Computed values

gaseous Zn(OiPr), name: isopropoxozinc by ωB97M-V//ωB97X-D3(BJ) → Zn 4s share of the orbital emptied by vertical ionization 61 %, O 2p share of the orbital emptied by vertical ionization 20 %, share of the orbital emptied by vertical ionization that lies outside the free atoms' occupied shells 11 %, root-mean-square radius of the orbital emptied by vertical ionization 1.9 Å
fluorine substituted on the oxygen site at the 180° domain wall on (100) in ferroelectric Pca2_1 HfO₂, with the tetragonal pattern reversed and the polar layers in register, charge +1, defect at (0.25, 0.75, 0.25) of the non-polar parent's cell, 3-fold O site, one defect per 51 Å² of wall by PBEsol on r²SCAN+rVV10 geometries (remark: not checked against measurements; uncorrected for its images' field, which can attract the wall) → size of its energy difference between the two domains 0.001 eV
amorphous ternary oxide containing indium and gallium in a mole ratio of 1 to 1, O atom (bonded to 1 In and 2 Ga; 3.57 Å from the defect) at interstitial H (charge -1; as H on metal; nearest metals Ga at 1.7 Å, In at 2.0 Å, Ga at 2.7 Å, In at 3.3 Å and In at 3.3 Å) by HSE06 on r²SCAN geometries (remark: such values missed their lab check; a learned potential made the glass; usually not the lowest form at this charge) → quadrupole coupling C_Q of ¹⁷O 6.31 MHz
MgO, S replacing O, spin-polarized, total moment 1 μB at charge state +1 and 0 μB at charge state 0 by DD-r²SCAN (remark: such values missed their lab check) → relaxation energy (charge +1, from the geometry of charge 0) 1.02 eV, Huang Rhys factor (charge +1, from the geometry of charge 0) 16, effective phonon energy (charge +1, along the +1/0 configuration coordinate) 54 meV, relaxation energy (charge 0, from the geometry of charge +1) 1.15 eV, Huang Rhys factor (charge 0, from the geometry of charge +1) 17, effective phonon energy (charge 0, along the +1/0 configuration coordinate) 60 meV
Ru_ad on hcp Ru(101̄1), bulk-truncated surface, most stable termination by DFT (PBEsol) (remark: not checked against measurements) → formation energy (against the bulk) 0.94 eV
Si-doped polar orthorhombic (Pca2_1) Hf₀.₅Zr₀.₅O₂ with Si on 3.12% of the cation sites and uncompensated vacancies on 1.56% of the O sites, stress-free boundary conditions, one quasirandom Zr₁₆Hf₁₅SiO₆₃ simulation cell, whole-cell polarization switching that swaps polar and spacer layers by r²SCAN+rVV10 → mean travel of the anions relative to the cations 0.544 Å, effective charge of an anion over its travel -1.98 e
hydrogenated amorphous carbon (a-C:H) with 36% H (modelled as C96H54), over 5 cells of 150 atoms by r²SCAN+rVV10 (remark: the glass is a bond-switching model) → density 1.79 g/cm³
GaInO₄Zn (No. 10), Mg replacing Zn, Ga and Zn ordered in rows, charge 0, atom: Zn with 5 O at 1.97 to 2.36 Å, 3.2 Å from the defect by PBEsol ΔSCF on r²SCAN geometries (remark: such values missed their lab check, which had only other elements) → core-level Zn 2p binding-energy shift (relative to the perfect crystal) 0.04 eV